[r2SCAN] Mn₅Co₃ (P4/mmm): magnetic moment = 0.5 μB per atom
[r2SCAN] Y₁₆PdAl₁₅O₄₈ (P1̄), (011) face: surface energy = 1.6 J/m²
[r2SCAN] ZrAl3-type Pd₃In (I4/mmm), (114) face: work function = 4.8 eV
[r²SCAN+rVV10] Sc3MgO (Pm-3m): density = 3.26 g/cm³, energy above competing phases = -22 meV/atom, cohesive energy = 4.81 eV/atom, states at Fermi level = 0.51 per eV per atom
[r2SCAN] Rh₂HfAl (I4/mmm), (112) face: surface energy = 1.9 J/m²
[r²SCAN+rVV10] La2ZnSnBi3 (P-4m2), (101) surface: surface energy = 0.8 J/m²
[r2SCAN] Mo₃PdPtN (P2₁3), (221) face: surface energy = 2.5 J/m²
[HSE06] Sm₂MnRhO₆ (P1̄) (remark: 4f levels left out): computed least direct gap = 2.17 eV
[r2SCAN] MgZn2-type BaMg₂: formation energy = -0.1 eV per atom; vs experiment: formation enthalpy -6.4 kJ/mol (Laves phase)
[the study of a defect (r²SCAN+rVV10, against HSE06's band edges)] Ge₂As₂Se₅ (P3̄m1), cadmium incorporated on the arsenic sublattice (Cd_As): defect's formation energy in mid-gap, under the growth that favours it = -0.49 eV, defect's formation energy in mid-gap on its cheapest site, under the growth that favours it = -0.49 eV
[r2SCAN] Mo₅Ge₃ (I4/mcm), (112) face: work function = 4.2 eV
[r²SCAN+rVV10] Zr5Ge2Sb2 (Cmce): formation energy = -0.9 eV per atom
[r2SCAN] Pt₄Cu₃Al (I4/mmm), (114) face: surface energy = 1.7 J/m²
[HSE06] ScAlCO (P63mc): computed least direct gap = 3.47 eV, density = 3.59 g/cm³, energy above competing phases = -30 meV/atom
[r2SCAN] BaAuO₂ (C2/m), (201̄) face (remark: may be polar): surface energy = 0.7 J/m²
[RPBE] La₂AgSi₃ (Fmmm), (111) face: adsorption energy of N by RPBE = -0.98 eV
[r2SCAN] Ti6InBi (Pm-3), (211) surface (remark: on (211), next to Ti): barrier to splitting adsorbed CO2 in r2SCAN = 0.19 eV, energy of CO2's fragments side by side in r2SCAN = -5.92 eV, transition-state energy for splitting CO2 in r2SCAN = -3.77 eV
[r2SCAN] Mg7In2 (P-31m): magnetic moment = 0.0 μB per atom
[r2SCAN] Eu₃Pb₇ (Cmmm): computed band gap = 0.0 eV
[r²SCAN+U+rVV10] Mg₄FeO₅ (C2/m): density = 4.11 g/cm³, energy above competing phases = 8 meV/atom
[r²SCAN+rVV10] As2Te2S (R-3m): computed band gap = 0.8 eV
[r2SCAN] Zr₅Ga₂C₃ (R3̄m): magnetic moment = 0.0 μB per atom
[r2SCAN] CaY2BeO5 (Pna21): bulk modulus = 162 GPa
[r²SCAN+rVV10] hexagonal GST-147, non-spin-polarized: bulk modulus = 34 GPa